When C15H20Cl2NRh [P21/m, No. 11] is calculated with r²SCAN+rVV10, the VB1–VB2 splitting is 0.00 eV.
When WO(SO4)2 [P21/c] is calculated with DFT-HSE06, the calculated minimum direct energy gap is 5.49 eV, the calculated band gap including spin-orbit coupling is 5.35 eV and the calculated direct band gap with SOC is 5.40 eV.